First-principles data

The reaction Sb2(g) → Sb2* (adsorption of a growth species) on H-capped (2×2) InP(001) (H coverage of one per dimer, A = 1.39 nm²) was studied in rev-vdW-DF2//r²SCAN+rVV10 (remark: not checked against measurements), where its adsorption energy (negative if bound) equals -1.20 eV.
Within r²SCAN+rVV10, the reaction GaCl(g) → GaCl* (adsorption of a growth species) on clean (110) surface of InAs (1.57 nm² surface cell) (remark: not checked against measurements) is found to have an adsorption energy E$_{ads}$ (negative if bound) of -1.41 eV.
Within RPBE-D3(0) on r²SCAN+rVV10 geometries, an isolated H$_{2}$O molecule on free-standing 1L h-BN with a 4-atom pore formed by removing one N and its three nearest neighbours, whose 6 rim atoms are each bonded to one H (remark: r2SCAN+rVV10 missed its lab check on the few such cases measured) is found to have an E(physisorbed system) − E(clean surface) − E(free adsorbate) of -0.330 eV.